Simulation summary

Task: estimate the GFN1-xTB (tight binding) result for Al3PAs2 in P3m1.
Answer: elastic constant C44 26.48 GPa

Task: estimate the PET-MAD-S 1.6 (machine-learned potential) result for Mg2Hg4S3Se3 in P3m1.
Answer: elastic constant C44 12.87 GPa, Poisson's ratio (Hill average) 0.365, longitudinal speed of sound in a polycrystal 3.386 km/s, transverse speed of sound in a polycrystal 1.563 km/s and elastic Debye temperature 175.1 K

Task: estimate the MACE-MPA-0 (machine-learned potential) result for ordered Ca4Zn0.5Cd0.5O5 in R-3m.
Answer: elastic constant C44 55.74 GPa

Task: estimate the DFT (PBEsol) result for In2GaN3 in P3m1.
Answer: elastic constant C44 51.82 GPa

Task: estimate the SevenNet-l3i5 (machine-learned potential) result for La4FeCo3Si4 in I-42m.
Answer: elastic constant C44 22.15 GPa

Q: What does MACE-MPA-0 (machine-learned potential) give for Mn3Fe3Ga2C2 in P-4m2?
A: The elastic constant C44 is 73.17 GPa.

Task: estimate the MACE-MPA-0 (machine-learned potential) result for Hf3VCN3 in I4mm.
Answer: elastic constant C44 138.6 GPa, Poisson's ratio (Hill average) 0.252, longitudinal speed of sound in a polycrystal 6.319 km/s, transverse speed of sound in a polycrystal 3.640 km/s and elastic Debye temperature 536.3 K

Task: estimate the vdW-DF-cx result for Rh2P in Fm-3m.
Answer: elastic constant C44 52.07 GPa, Poisson's ratio (Hill average) 0.335, longitudinal speed of sound in a polycrystal 6.189 km/s, transverse speed of sound in a polycrystal 3.085 km/s and elastic Debye temperature 427.5 K

Q: What does LAK give for HfPtSi in F-43m?
A: The elastic constant C44 is 89.02 GPa, the Poisson's ratio (Hill average) is 0.309, the longitudinal speed of sound in a polycrystal is 4.760 km/s, the transverse speed of sound in a polycrystal is 2.502 km/s and the elastic Debye temperature is 312.7 K.

Task: estimate the EAM (force field) result for FeNi6Al in P4/mmm.
Answer: elastic constant C44 94.20 GPa, Poisson's ratio (Hill average) 0.309, longitudinal speed of sound in a polycrystal 5.326 km/s, transverse speed of sound in a polycrystal 2.797 km/s and elastic Debye temperature 412.8 K

Q: What does PET-MAD-S 1.6 (machine-learned potential) give for Al3NPSb in P3m1?
A: The elastic constant C44 is 32.33 GPa, the Poisson's ratio (Hill average) is 0.350, the longitudinal speed of sound in a polycrystal is 5.675 km/s, the transverse speed of sound in a polycrystal is 2.724 km/s and the elastic Debye temperature is 340.6 K.

Q: What does MACE-MPA-0 (machine-learned potential) give for KCeTiO4 in P4/nmm?
A: The elastic constant C44 is 35.54 GPa, the Poisson's ratio (Hill average) is 0.280, the longitudinal speed of sound in a polycrystal is 5.465 km/s, the transverse speed of sound in a polycrystal is 3.020 km/s and the elastic Debye temperature is 410.8 K.

Q: What does PET-MAD-S 1.6+D3(BJ) (machine-learned potential) give for ordered Cd0.5Hg0.5I2 in P-4m2?
A: The elastic constant C44 is 7.00 GPa and the Poisson's ratio (Hill average) is 0.322.

Q: What does PET-OMAD-S (machine-learned potential) give for LiCdSn in P6_3/mmc?
A: The elastic constant C44 is 9.46 GPa, the Poisson's ratio (Hill average) is 0.374, the longitudinal speed of sound in a polycrystal is 3.425 km/s, the transverse speed of sound in a polycrystal is 1.535 km/s and the elastic Debye temperature is 184.7 K.

Task: estimate the MACE-MPA-0 (machine-learned potential) result for Zr2Ta3C2N3 in I4mm.
Answer: elastic constant C44 59.54 GPa, Poisson's ratio (Hill average) 0.340, longitudinal speed of sound in a polycrystal 6.356 km/s, transverse speed of sound in a polycrystal 3.129 km/s and elastic Debye temperature 462.8 K

Q: What does MACE-MPA-0 (machine-learned potential) give for IrAgRuAl9 in P4mm?
A: The elastic constant C44 is 19.44 GPa.